Within r²SCAN, Sc6CrGa2 in P-62m is found to have a unscreened plasma energy of free electrons of 2.74 eV, a least unscreened plasma energy over polarisations of 1.23 eV, a lowest plasmon of 13.72 eV, a plasmonic quality −ε1/ε2 at 633 nm of 0.04, a sunlight absorbed by an opaque piece of 49 % and a daylight through a 10 nm film of 36 %. Within r²SCAN, As2 Mg2 Mn1 Rh1 in Ibam is found to have a field gradient Vzz (Mg) of -1.45 ×10²¹ V/m², a field gradient's asymmetry (Mg) of 0.02, a quadrupole coupling size (Mg) of 6.95 MHz, a highest NQR line (Mg) of 2.09 MHz, a field gradient Vzz (Mn) of 1.36 ×10²¹ V/m² and a field gradient's asymmetry (Mn) of 0.44. Within r²SCAN, In1 Y5 in Cmmm is found to have a resistivity times mean free path along worst axis of 39.0 ×10⁻¹⁶ Ω m². Within r2SCAN+rVV10, Br6 P1 Y4 in Pbam is found to have a mean Bader basin volume (Y) of 15.9 Å³, a mean Bader basin volume (P) of 30.6 Å³ and a mean Bader basin volume (Br) of 37.2 Å³. Within r²SCAN, Hf1 Mo1 Pt1 Zr1 in F-43m is found to have a formation energy of -0.63 eV per atom. Within r²SCAN, Ba2 Ge2 Sr1 in P4/mbm is found to have a volume of 35.6 Å³ per atom. KBaBiPoO6 in P21/m was studied in r²SCAN, where its formation energy equals -1.64 eV per atom. YFeRh4Ga2 in P4/mmm was studied in r²SCAN, where its bulk modulus equals 177 GPa. Within r2SCAN shifted to the HSE06 gap, barium orthoborate in Pnnm is found to have a refractive index at long wavelengths of 1.71, an electronic permittivity of 2.93, a refractive index at 589 nm of 1.73, a birefringence at long wavelengths of 0.019, a birefringence at 589 nm of 0.021 and a Abbe number of 49. In the lab, Ba3(BO3)2 (phase not stated) shows a refractive index of 1.756 (at 589 nm, least principal value). Within r²SCAN, the 99Ru Mössbauer spectrum of ScRu4B4 in I41/acd is found to have an isomer shift against Ru metal (Ru) of -0.20 mm/s, a quadrupole coupling (Ru) of -0.48 mm/s, a field gradient Vzz (Ru) of -6.18 ×10²¹ V/m² and a field gradient's asymmetry (Ru) of 0.70. Within r²SCAN, B4 Mo3 Nb1 in Amm2 is found to have an electrons per atom (filled shells, Nb 4d) of 4.1, a band centre from the Fermi level (filled shells, Nb 4d) of -3.70 eV, an electrons per atom (filled shells, Mo 4d) of 5.1, a band centre from the Fermi level (filled shells, Mo 4d) of -3.63 eV, an electrons per atom (filled shells, B 2p) of 2.4 and a band centre from the Fermi level (filled shells, B 2p) of -5.19 eV. dichromium triselenide in R-3c was studied in r²SCAN, where its hole mass (in the ab plane) equals 0.46 m_e and its hole mass (along c) equals 0.31 m_e.